Calculated properties

Calculations on the tetragonal FePt2Au(110) surface (space group No. 123) (7.8 Å thick film) with DFT-LDA yield a density of states within about 0.2 eV of the Fermi level of 0.891 states/eV per atom, a spin polarisation near the Fermi level of -31.17 % and a largest spin moment on one atom of 3.025 μB.

Calculations on the (010) surface of RbCo3O6 (space group C2/m) (16.8 Å film) with r2SCAN meta-GGA yield a density of states within about 0.2 eV of the Fermi level of 0.346 states/eV per atom, a spin polarisation near the Fermi level of -98.75 % and a largest spin moment on one atom of 2.051 μB.

With DFT (PBEsol), we obtain for a (110) slab of RhNiAl2 (≈12 Å thick, Al → Ga substitution at the outermost Al sites) a density of states within about 0.2 eV of the Fermi level of 0.525 states/eV per atom.

Calculations on the orthorhombic Ta2CN(110) surface (space group No. 36) (12.4 Å thick film) with r2SCAN meta-GGA yield a density of states within about 0.2 eV of the Fermi level of 0.432 states/eV per atom.

With PBEsol+SOC, we obtain for GdOs2Si2 (space group I4/mmm) a density of states within about 0.2 eV of the Fermi level of 0.634 states/eV per atom, a largest spin moment on one atom of 6.756 μB and a largest orbital moment on one atom, in size of 0.028 μB.

Calculations on the hexagonal Zr2TiN(10-10) surface (space group No. 194) (11.0 Å thick film) with HSE06 hybrid DFT yield a density of states within about 0.2 eV of the Fermi level of 0.663 states/eV per atom.

With r2SCAN+rVV10, we obtain for the (11-20) surface of Ta2WMoP4 (space group P-6m2) (6.5 Å film) a density of states within about 0.2 eV of the Fermi level of 0.875 states/eV per atom.

Calculations on the monoclinic ZrTi3Nb3(100) surface (space group No. 11) (13.3 Å thick film) with HSE06 hybrid DFT yield a density of states within about 0.2 eV of the Fermi level of 0.753 states/eV per atom.

Calculations on the tetragonal Ni3Ge(100) surface (space group No. 139) (7.2 Å thick film) with DFT (PBEsol) yield a density of states within about 0.2 eV of the Fermi level of 1.131 states/eV per atom.

With DFT-LDA, we obtain for the orthorhombic Ag3CuIn(100) surface (space group No. 62) (13.9 Å thick film) (remark: doubtful) a density of states within about 0.2 eV of the Fermi level of 0.327 states/eV per atom.

With r2SCAN meta-GGA, we obtain for tetragonal PuOF (space group No. 129) (remark: doubtful) a density of states within about 0.2 eV of the Fermi level of 0.677 states/eV per atom and a spin polarisation near the Fermi level of 100 %.

Calculations on the (001) surface of Mg4YPt2 (space group P42/mnm) (8.9 Å film) with r2SCAN meta-GGA (remark: doubtful) yield a density of states within about 0.2 eV of the Fermi level of 0.487 states/eV per atom.

Calculations on the (100) surface of Zr2PtGa2 (space group P4/mbm) (13.0 Å film) with HISS yield a density of states within about 0.2 eV of the Fermi level of 0.386 states/eV per atom.

With SCAN+rVV10, we obtain for the (010) surface of TiV4Cr (space group C2/m) (10.4 Å film) a density of states within about 0.2 eV of the Fermi level of 1.334 states/eV per atom.

With DFT-LDA, we obtain for the cubic CaScZnGa(110) surface (space group No. 216) (12.2 Å thick film) a density of states within about 0.2 eV of the Fermi level of 0.573 states/eV per atom.

With r2SCAN meta-GGA, we obtain for the orthorhombic NbNiSi(001) surface (space group No. 62) (7.0 Å thick film) a density of states within about 0.2 eV of the Fermi level of 0.917 states/eV per atom.

With HISS, we obtain for the rhombohedral BaRh2In(11-20) surface (space group No. 166) (11.5 Å thick film) a density of states within about 0.2 eV of the Fermi level of 0.351 states/eV per atom.

With DFT-LDA, we obtain for orthorhombic NiSnSb (space group No. 31) a density of states within about 0.2 eV of the Fermi level of 0.344 states/eV per atom.

Calculations on the (100) surface of PdIn2 (space group I4/mcm) (13.1 Å film) with r2SCAN+D3(BJ) yield a density of states within about 0.2 eV of the Fermi level of 0.404 states/eV per atom.

With HSE06 hybrid DFT, we obtain for the L12 ScRh3(311) surface (3.5 Å thick film) a density of states within about 0.2 eV of the Fermi level of 0.590 states/eV per atom.

With r2SCAN meta-GGA, we obtain for a (001) film of SrPd5Bi2 (about 12 Å thick (on the ordered crystal's own axes), with As for the outermost Bi) a density of states within about 0.2 eV of the Fermi level of 0.689 states/eV per atom.

With SG4, we obtain for SrCuGe (space group I41md) a density of states within about 0.2 eV of the Fermi level of 0.466 states/eV per atom.

Calculations on the monoclinic La5Ir2(001) surface (space group No. 15) (7.3 Å thick film) with DFT (PBEsol) yield a density of states within about 0.2 eV of the Fermi level of 1.065 states/eV per atom.

Calculations on the (010) surface of NaO3 (space group Imm2) (13.5 Å film) with HSE06 hybrid DFT yield a density of states within about 0.2 eV of the Fermi level of 0.217 states/eV per atom.